Q: What does DFT (r2SCAN) give for Hf₂Nb₃AlN₆ [Amm2, orthorhombic]?
A: The D(E) averaged from about 0.4 eV below to about 0.4 eV above EF is 0.301 states/eV per atom.

Task: estimate the WC result for AuPbBi [F-43m, cubic].
Answer: D(E) averaged from about 0.2 eV below to about 0.2 eV above EF 0.403 states/eV per atom

Task: estimate the DFT (r2SCAN) result for Rb₄ZnCdGeSn [Cm, monoclinic] (in the Rb₄ZnCdPbSn lattice).
Answer: orientationally averaged effective hole mass (harmonic average) 1.032 m_0

Task: estimate the DFT-PBEsol result for Fr₂NaLiSe₂ [P-4m2, tetragonal].
Answer: C13 15.40 GPa, C33 28.04 GPa, C44 9.94 GPa, VRH Poisson's ratio 0.276, vL (polycrystal) 2.502 km/s and S-wave velocity of the polycrystalline material 1.392 km/s

Q: What does DFT (LDA) give for MnCu₄ZnGaSn [P4/mmm, tetragonal]?
A: The D(E) averaged from about 0.2 eV below to about 0.2 eV above EF is 0.346 states/eV per atom, the DOS spin polarization near EF is -22.89 % and the highest spin magnetic moment among all atomic sites is 3.184 μ_B.

Task: estimate the hybrid DFT (HSE06) result for La₂Cr₂CSi₂ [I4/mmm, tetragonal].
Answer: average volume per atom 18.6 Å^3/atom

Task: estimate the BLYP+D3 result for Cd4HgTe2Se3 [Cm] (remark: doubtful: it includes the strain energy of another functional's geometry).
Answer: E_form -0.49 eV/atom

Task: estimate the mBEEF result for dimorphite (As4S3) [Pnma] (remark: doubtful: the cell may not be fully relaxed).
Answer: calculated smallest valence-to-conduction band gap at the same k-point 2.552 eV

Task: estimate the DFT (r2SCAN) result for CuSi [F-43m, cubic].
Answer: calculated density 4.141 g/cm³, mean nearest-neighbour distance 2.285 Å, unit-cell edge length a 5.277 Å and minimum distance from Cu to any other atom 2.285 Å

Q: What does hybrid DFT (HSE06) give for rock salt NbC [Fm-3m, cubic] (biaxial ε∥ = +0.8%, (110) plane)?
A: The D(E) averaged from about 0.2 eV below to about 0.2 eV above EF is 0.295 states/eV per atom and the average Fermi velocity is 10.07 10⁵ m/s.

Task: estimate the hybrid DFT (HSE06) result for BAl6P2As5 [Imm2] (+0.5% biaxial strain in the (001) plane).
Answer: calculated bandgap 1.44 eV

Task: estimate the DFT (r2SCAN) result for ordered Ta₁.₅Nb₀.₅Mo [I4/mmm, tetragonal] (biaxial ε∥ = +0.5%, (001) plane).
Answer: unit-cell edge length a 4.611 Å, unit-cell edge length c 19.41 Å, calculated density 13.32 g/cm³, mean nearest-neighbour distance 2.805 Å, distance from niobium to the closest atom in its first coordination shell 2.823 Å and longest center-to-vertex distance in the Nb coordination polyhedron 2.830 Å

Task: estimate the PET-OMat-S (machine-learned potential) result for W₂Pt₄Ni₃ [C2/m, monoclinic] (+1.2% uniaxial strain parallel to [100]).
Answer: average volume per atom 14.0 Å^3/atom

Q: What does DFT-PBEsol give for Mo₄GaTe₄Se₄ [F-43m, cubic] (+1.5% biaxial (001) strain at constant perpendicular cell length)?
A: The mean nearest-neighbour distance is 2.511 Å, the distance from tellurium to the closest atom in its first coordination shell is 2.566 Å and the longest center-to-vertex distance in the Te coordination polyhedron is 2.566 Å.

Task: estimate the LDA+SOC result for NiWSb₂ [P6₃/mmc, hexagonal].
Answer: D(E) averaged from about 0.2 eV below to about 0.2 eV above EF 0.449 states/eV per atom

Task: estimate the DFT (LDA) result for MgPSe₃ [R-3, rhombohedral].
Answer: orientationally averaged effective hole mass (harmonic average) 0.801 m_0